Calculations on trigonal ordered In0.5Ga0.5S0.5Te0.5 (P-3m1) (-0.5% (0001) biaxial strain) with BEEF-vdW (remark: without LO-TO splitting) yield a top optical phonon of 260 cm-1. With r2SCAN meta-GGA, we obtain for tetragonal ordered KLiSe0.5Te0.5 (P4mm) (remark: without LO-TO splitting) a top optical phonon of 350 cm-1. Calculations on orthorhombic Ge2 N2 O1 (Cmc21) with DFT (PBEsol) (remark: without LO-TO splitting) yield a top optical phonon of 881 cm-1. With DFT (PBEsol), we obtain for trigonal Al1 Au1 Ba2 (P3m1) (remark: without LO-TO splitting) a top optical phonon of 227 cm-1. Calculations on trigonal Ag2 Cu2 Mg1 Sr1 (P-3m1) with HSE06 hybrid DFT (remark: without LO-TO splitting) yield a top optical phonon of 196 cm-1. Calculations on Sr3STe2 (I4/mmm) with DFT (PBEsol) (remark: without LO-TO splitting) yield a top optical phonon of 212 cm-1. Calculations on orthorhombic ordered Ta0.5Nb0.5MoP2 (Pmm2) with PET-OMAD-S (machine-learned potential) (remark: without LO-TO splitting) yield a top optical phonon of 421 cm-1. With HSE06 hybrid DFT, we obtain for La2YO3 (P-3m1) (+1.2% biaxial strain in the (0001) plane) (remark: without LO-TO splitting) a top optical phonon of 378 cm-1.